{"formula": "Ni₃CoFe(1 0 0) surface", "sg": "I4mm", "case": "3.7 Å film", "xc": "r2SCAN meta-GGA", "net magnetic moment μ [μB/atom]": 1.50}
{"formula": "ScSbSeTe2", "sg": "C2/m", "case": "neutral Se vacancy (next to 6 Sc), 30-atom cell, from the pure elements", "xc": "rVV10", "remark": "doubtful: it relaxed to a cell whose proportions differ from the given one's by over 8%", "energy of formation [eV]": 4.01}
{"formula": "aluminum nitride", "sg": "Fm3̄m", "case": "Au at the Al position, 1 in 16", "xc": "OFR2", "net spin magnetic moment per cell [Bohr magnetons]": 1.999, "largest local spin magnetic moment μ_spin [Bohr magnetons]": 0.717}
{"formula": "cubic titanium(IV) sulfide", "case": "Se at the Ti position, 1 in 16", "xc": "M08-SO", "remark": "doubtful", "calculated largest energy gap near the Fermi level [eV]": 2.767, "calculated highest occupied to lowest unoccupied eigenvalue gap [eV]": 2.767, "expt.": "undoped TiS2 (P-3m1): band gap = 0.2 eV (approximate, degenerate semiconductor)"}
{"formula": "Co₃RhRu₃(112̄0) surface", "sg": "R3m", "case": "3.9 Å film", "xc": "DFT (PBEsol)", "electron work function [eV]": 4.51}
{"formula": "HgSe", "sg": "Pnma", "case": "sheet, 2 layers", "xc": "HSE06+D3", "valence band maximum below the vacuum level [eV]": 5.56, "expt.": "HgSe (F-43m): ionisation energy = 5.8 eV (photoelectric threshold)"}
{"formula": "ordered Sr₄Te₀.₅Se₂.₅", "sg": "C2/m", "xc": "r2SCAN meta-GGA", "electronic DOS in a window of about ±0.4 eV centered on the Fermi energy [states/eV per atom]": 0.231, "enthalpy of mixing ΔH_mix from the R3̄m end members Sr₄Te₃ and Sr₄Se₃ [meV per atom]": 11.37}
{"formula": "Mn₄Sc₄Si₃Ge", "sg": "Pm", "xc": "DFT (PBEsol)", "net magnetic moment μ [μB/atom]": 0.45}
{"formula": "Zn₃Zr(0001) surface", "sg": "P6₃/mmc", "case": "8.6 Å film", "xc": "DFT-LDA", "remark": "doubtful: it includes the strain energy of another functional's geometry", "surface energy [J m-2]": 1.73}
{"formula": "α-gallium(III) nitride", "case": "Ti at the Ga position, 1 in 24", "xc": "r2SCAN+D3(BJ)-ATM", "remark": "doubtful: the k-mesh, or the interpolation on it, may be too coarse", "net spin magnetic moment per cell [Bohr magnetons]": 0.926, "largest local spin magnetic moment μ_spin [Bohr magnetons]": 0.648}
{"formula": "CrTi₂N₃", "sg": "P3̄m1", "xc": "PBEsol+DMFT", "largest lasting magnetic moment of any d shell in the paramagnetic regime [Bohr magnetons]": 2.051, "largest equal-time local magnetic moment of any d shell [Bohr magnetons]": 2.536}
{"formula": "RhKSe₂(101̄0) surface", "sg": "P3̄m1", "case": "16.5 Å film", "xc": "LAK", "remark": "doubtful: it includes the strain energy of another functional's geometry", "surface energy [J m-2]": 0.45}
{"formula": "In₂ScN₃", "sg": "Immm", "case": "neutral antisite Sc on the In sublattice, 30-atom cell", "xc": "r2SCAN meta-GGA", "average outward breathing displacement of the defect's nearest neighbours [angstrom]": -0.042, "largest atomic shift in the host crystal [angstrom]": 0.065}
{"formula": "Ga₃PtSr₃Ge₂", "sg": "P31m", "case": "neutral vacancy on the Ge sublattice, 27-atom cell", "xc": "HSE06 hybrid DFT", "electronic DOS in a window of about ±0.4 eV centered on the Fermi energy [states/eV per atom]": 0.301}
{"formula": "W₂NbSSe₅", "sg": "Cm", "xc": "r2SCAN+D3(BJ)", "density [g/cm3]": 7.981, "⟨dNN⟩ [angstrom]": 2.494, "a-axis lattice constant [angstrom]": 17.36, "lattice constant b [angstrom]": 3.341, "lattice constant c [angstrom]": 6.645, "angle β between the conventional lattice vectors a and c [°]": 106.7}
{"formula": "ZnPdYb", "case": "thin (001)-oriented layer, about 8 Å thick", "xc": "HSE06 hybrid DFT", "calculated energy gap [eV]": 0.00}
{"formula": "YbAu2", "sg": "I4/mmm", "case": "(110) surface, 5.2 Å film", "xc": "r2SCAN meta-GGA", "remark": "doubtful", "electronic DOS in a window of about ±0.2 eV centered on the Fermi energy [states/eV per atom]": 3.123}
{"formula": "RhSb₃S₈", "sg": "R3̄m", "xc": "r2SCAN+D3(BJ)", "formation enthalpy [eV atom⁻¹]": -0.36}
{"formula": "InLuI₆", "sg": "C2", "xc": "PBEsol+D3", "electron effective mass [mₑ]": 0.96}
{"formula": "ZnBe₃O₄(1 0 0) surface", "sg": "I4̄2m", "case": "8.0 Å film", "xc": "r2SCAN meta-GGA", "electron affinity [eV]": 6.10}
{"formula": "Cu5O8", "sg": "F-43m", "xc": "PBEsol+SOC", "net magnetic moment μ [μB/atom]": 0.36}
{"formula": "Rh₃Ge₂", "sg": "P3̄m1", "case": "Sn at the Ge position, 1 in 12", "xc": "optB86b-vdW", "remark": "doubtful: it includes the strain energy of another functional's geometry", "substitution energy E_sub [eV]": 0.55}
{"formula": "ZrSrPI(112̄0) surface", "sg": "R3m", "case": "8.1 Å film", "xc": "rMS-RPBEl", "electron affinity [eV]": 2.00}
{"formula": "Al₂NP", "sg": "P1", "xc": "DFT (PBEsol)", "remark": "doubtful: it relaxed to a cell whose proportions differ from the given one's by over 8%", "calculated energy gap [eV]": 0.09}
{"formula": "Sn₃GaPt₂Ca₂(0 1 0) surface", "sg": "Cm", "case": "4.4 Å film", "xc": "DFT (PBEsol)", "surface energy [J m-2]": 0.99}
{"formula": "Ga5SiP2As3Sb", "sg": "Cm", "case": "far pair", "xc": "r2SCAN+rVV10", "calculated largest energy gap near the Fermi level [eV]": 0.615, "calculated highest occupied to lowest unoccupied eigenvalue gap [eV]": 0.000}
{"formula": "potassium hexafluoroarsenate(112̄0) surface", "sg": "R3̄m", "case": "15.0 Å film", "xc": "r2SCAN+D3(BJ)-ATM", "valence band maximum below the vacuum level [eV]": 10.02}
{"formula": "ordered Cd₀.₂₅Zn₀.₇₅O", "sg": "I4̄2m", "xc": "r2SCAN+D3(BJ)", "direction-averaged hole mass mh (harmonic mean) [mₑ]": 0.395}
{"formula": "Sb₂SeTe₂", "sg": "P1̄", "case": "Cl at the Se position (6-fold site), 1 in 6", "xc": "r2SCAN+D3(BJ)", "a-axis lattice constant [angstrom]": 4.283, "lattice constant b [angstrom]": 11.04, "lattice constant c [angstrom]": 11.26, "average of the 6 shortest interatomic distances from the doping site [angstrom]": 3.128, "atomic volume change ΔΩ/Ω0 [%]": 0.851}
{"formula": "MoNb₁₀(0 0 1) surface", "sg": "C2/m", "case": "18.5 Å film", "xc": "SG4", "remark": "doubtful: it includes the strain energy of another functional's geometry", "surface energy [J m-2]": 2.72}
{"formula": "Al₇Ag₂La₃", "sg": "R3̄m", "xc": "HSEsol", "electronic DOS in a window of about ±0.4 eV centered on the Fermi energy [states/eV per atom]": 0.333}
{"formula": "TiHf₂SiC₄(112̄0) surface", "sg": "P3m1", "case": "6.8 Å film", "xc": "HISS", "valence band maximum below the vacuum level [eV]": 4.02}